Calculated properties

## La3Re5O22 (R-3, No. 148)
r²SCAN0 results
atomic volume: 16.3 Å^3/atom

## YTa2O6 (Pmc21)
r2SCAN results
atomic volume: 13.0 Å^3/atom

## LiCaO (P4/nmm, No. 129)
r2SCAN results
atomic volume: 15.4 Å^3/atom

## Ge4Se3S (P-1, No. 2)
r²SCAN+D4 results
atomic volume: 23.3 Å^3/atom

## Bi2ZrTiO7 (P1, No. 1)
r²SCANh results
atomic volume: 13.9 Å^3/atom

## TiTaCN (P4/mmm, No. 123)
r2SCAN results
atomic volume: 10.4 Å^3/atom

## Sn2SiS4 (P21, No. 4)
r²SCAN+rVV10 results
atomic volume: 24.4 Å^3/atom

## InSb2O6 (P-31m, No. 162)
r²SCAN+rVV10 results
atomic volume: 12.7 Å^3/atom

## Be2TiO4 (Cmmm, No. 65)
r2SCAN results
atomic volume: 8.3 Å^3/atom

## Gd2CdO4 (Fd-3m, No. 227)
r2SCAN results
atomic volume: 16.1 Å^3/atom

## Dy2MgTiO6 (R3m, No. 160)
r2SCAN results
atomic volume: 13.0 Å^3/atom

## W2O3 (R-3c)
r²SCAN+U results
atomic volume: 11.7 Å^3/atom

## MgP2 (Pna21, No. 33)
r²SCAN+rVV10 results
atomic volume: 22.9 Å^3/atom

## HgPtTe2Cl2 (P3121, No. 152)
r²SCAN+rVV10 results
atomic volume: 27.1 Å^3/atom

## Sb4Se5S (R-3m, No. 166)
r²SCAN+rVV10 results
atomic volume: 26.7 Å^3/atom

## AlCP2N3 (P21/m, No. 11)
r2SCAN results
atomic volume: 10.5 Å^3/atom

## Zn2NiSeO6 (C2/c, No. 15)
r²SCAN+U results
atomic volume: 10.5 Å^3/atom

## ScSbO4 (Pmmm, No. 47)
r2SCAN results
atomic volume: 12.0 Å^3/atom

## CsRbCa2H6 (Fm-3m, No. 225)
r2SCAN results
atomic volume: 18.9 Å^3/atom

## VNi2Ga2 (P-3m1, No. 164)
PBEsol results
atomic volume: 13.4 Å^3/atom

## AlTi14NbN16Br15Cl (P4mm)
r²SCAN+rVV10 results
atomic volume: 20.8 Å^3/atom

## CaCu2O4 (Pbcm)
r²SCAN+U results
atomic volume: 11.4 Å^3/atom

## MgAl3 (Pm-3m)
r2SCAN results
atomic volume: 17.2 Å^3/atom

## NaSi2 (P-3m1, No. 164)
optB86b-vdW results
atomic volume: 21.9 Å^3/atom